First-principles data

[r²SCAN] LuRuZn2 in I4/mmm, No. 139: density = 10.55 g/cm^3, avg. NN distance r_NN = 2.787 angstrom, lattice parameter along the a axis = 3.942 angstrom, unit-cell parameter c = 8.240 angstrom, Lu-site bond length averaged over the 12 nearest neighbours = 2.830 angstrom
[TASK] B2BrI5 in Pm, No. 6, at p = 4 GPa: calculated E_g (direct) = 3.151 eV
[LC-ωPBE] AlAsB2P2 in Imm2, No. 44, +0.5% (100) biaxial strain: calculated energy band gap = 5.61 eV
[MACE-MPA-0 (machine-learned potential)] Cu2LaMg2 in I4/mmm, No. 139: C44 = 24.10 GPa, Poisson's ratio (Voigt–Reuss–Hill average) = 0.372
[WC] AgAuMg2 in P4/mmm, No. 123: DOS within ~0.2 eV of E_F = 0.283 states/eV per atom, ⟨v_F⟩ = 11.78 10⁵ m/s
[HISS] L12 MnNi3: calculated energy band gap = 0.00 eV [experiment: band gap = 0 eV (ordered fcc, metallic, no gap)]
[TM] Sr2PtAu in P4/mmm: E_f = -0.56 eV per atom
[r²SCAN] CuGaHg2S3Te in Cm, No. 8: mean bond length at the Te site for 4-fold coordination = 2.685 angstrom, mean bond length at the S site for 4-fold coordination = 2.459 angstrom
[HSEsol] C54 Si2Ti in Fddd, No. 70, [100] axis strained uniaxially by +1.2% (remark: without LO-TO splitting): ω_max(Γ) = 457 cm-1
[B3LYP] Be3HgS3Se in R3m, No. 160 (remark: without LO-TO splitting): ω_max(Γ) = 639 cm-1
[MACE-MPA-0+D3(BJ) (machine-learned potential)] ClLaO3Se in P21/m, No. 11: E_f = -2.24 eV per atom
[MACE-MPA-0 (machine-learned potential)] Al5As2P3 in Cm, No. 8: E_f = -0.57 eV per atom
[LAK] Cd2S3TeZn2 in R3m, No. 160 (remark: doubtful: it includes the strain energy of another functional's geometry): E_f = -0.82 eV per atom
[HSE06] AgLuMgPd in F-43m, No. 216: DOS within ~0.2 eV of E_F = 0.523 states/eV per atom, ⟨v_F⟩ = 7.737 10⁵ m/s
[evGW@r2SCAN] Li2Tl2STe3 in C2, +1% biaxial strain in the (001) plane, other dimensions held: calculated energy band gap = 1.64 eV
[HSE06] VZn3 in Cmcm, No. 63 (remark: doubtful: it includes the strain energy of another functional's geometry): total energy with respect to the Pm-3m structure = 25.53 meV per atom
[HSE12s] GdLiO2 in R-3m, No. 166: calculated energy band gap = 4.61 eV
[AFQMC] Ba2SSe3 in P1, No. 1: cohesion energy = 4.030 eV per atom
[PBEsol] AlGeMg2P in P21/m, No. 11: lowest zone-center optical phonon frequency (negative if imaginary) = 80.85 cm-1
[MS-B86bl] HfS2SnTe2 in P3m1, No. 156, [11-20] axis strained uniaxially by +1%: DOS within ~0.2 eV of E_F = 0.208 states/eV per atom
[PBEsol] wurtzite SZn in P63mc, No. 186, [1-100] axis strained uniaxially by -1.5%: energy difference ΔE with respect to the unstrained lattice = 1.503 meV per atom, axial stress under uniaxial loading (tensile positive) = -1.395 GPa
[LDA] CsCaIrH6 in F-43m (remark: doubtful): orientationally averaged effective hole mass (harmonic average) = 7.550 m_e
[r²SCAN] InAl3NSb3 in R3m: DOS within ~0.2 eV of E_F = 0.298 states/eV per atom
[LDA] InAl5As3P3 in P3m1, -1% biaxial strain in the (0001) plane: calculated energy band gap = 0.49 eV